Calculated properties

DFT-r2SCAN gives an O atom (bonded to 1 In, 1 Ga and 2 Zn; 2.63 Å from the defect) at an O vacancy holding one H (charge -1; as H on metal; the missing O was bonded to 3 In and 1 Zn; nearest metals Zn at 1.5 Å, Zn at 1.7 Å, Zn at 1.8 Å, Zn at 2.4 Å and Zn at 3.2 Å) in InGaZnO4 with an amorphous structure (remark: not checked against measurements; a learned potential made the glass; metals trap two of the electrons, and in HSE06 such forms are almost never as stable as charge +1; includes a lasting rearrangement of the glass; without the cell's charged background, about 0.2 eV higher per unit of positive charge; with the core hole its sign may differ) an initial-state ΔBE(O 1s) vs. the O mean in the defect-free film of 0.37 eV and an O 1s binding energy shift without final-state effects, relative to the same atom in the absence of the defect of 0.16 eV.